PBE0-D3(BJ)//ωB97X-D3(BJ) gives the removal of NH2 from gaseous SeH(NH2) to leave SeH (remark: not checked against measurements) a D_0 of 2.33 eV.
ωB97M-V//ωB97X-D3(BJ) predicts that the gas-phase dissociation ZnH(hmds) → ZnH + hmds (hmds: bis(trimethylsilyl)amido) (remark: not checked against measurements) has a D_0 of 4.03 eV.
r2SCAN-D4//ωB97X-D3(BJ) predicts that the reaction SiHFI(g) → SiFI(g) + H(g) (remark: not checked against measurements) has a D_0 of 2.15 eV.
ωB97M-V//ωB97X-D3(BJ) predicts that the gas-phase dissociation RuMe2 → RuMe + CH3 (remark: not checked against measurements) has a D_0 of 2.30 eV.
CCSD(T)//ωB97X-D3(BJ) predicts that the gas-phase dissociation ZnH(NEtMe) → Zn(NEtMe) + H (remark: not checked against measurements) has a D_0 of 3.52 eV.
ωB97M-V//ωB97X-D3(BJ) gives the removal of CO from gaseous SnF4(CO) to leave SnF4 (remark: not checked against measurements) a D_0 of 0.25 eV.
B2GP-PLYP-D3(BJ)//ωB97X-D3(BJ) predicts that the gas-phase dissociation SiPh(OMe)3 → Si(OMe)3 + Ph (remark: not checked against measurements) has a D_0 of 4.61 eV.
PBE0-D3(BJ)//ωB97X-D3(BJ) gives the gas-phase dissociation YCl2(OEt) → YCl2 + OEt (remark: not checked against measurements; a structure keeps a stray imaginary mode) a D_0 of 4.83 eV.
CCSD(T)//ωB97X-D3(BJ) gives the gas-phase dissociation CClI2 → CI2 + Cl (remark: not checked against measurements) a D_0 of 2.98 eV.
r2SCAN-D4//ωB97X-D3(BJ) predicts that the gas-phase dissociation MeSO3H → CH2SO2OH + H (parent molecule: methanesulfonic acid) (remark: not checked against measurements) has a D_0 of 4.22 eV.
r2SCAN-D4//ωB97X-D3(BJ) predicts that the reaction C2H6(g) → C2H5(g) + H(g) (parent molecule: ethane) (remark: not checked against measurements) has a D_0 of 4.04 eV.
PBE0-D3(BJ)//ωB97X-D3(BJ) gives the reaction SiH3Cl(g) → SiH2Cl(g) + H(g) (remark: not checked against measurements) a D_0 of 3.69 eV.
B2GP-PLYP-D3(BJ)//ωB97X-D3(BJ) gives the gas-phase dissociation GeCl(NMe2)2 → GeCl(NMe2) + NMe2 (remark: not checked against measurements) a D_0 of 0.95 eV.
B2GP-PLYP-D3(BJ)//ωB97X-D3(BJ) predicts that the gas-phase dissociation SiH2(NsBu2) → SiH(NsBu2) + H (remark: not checked against measurements) has a D_0 of 2.12 eV.
CCSD(T)//ωB97X-D3(BJ) gives the gas-phase dissociation GeH3Ph → GeH3 + Ph (remark: not checked against measurements) a D_0 of 3.78 eV.
B2GP-PLYP-D3(BJ)//ωB97X-D3(BJ) gives the gas-phase dissociation Rh(EtCp)(cod) → Rh(cod) + EtCp (cod: 1,5-cyclooctadiene) (remark: not checked against measurements) a D_0 of 4.35 eV.